Q: What does PET-OMat-S (machine-learned potential) give for a (11-20)-oriented surface of SrHgPb (P6_3mc) (thickness t = 5.0 Å)?
A: The specific surface energy is 0.53 J/m^2.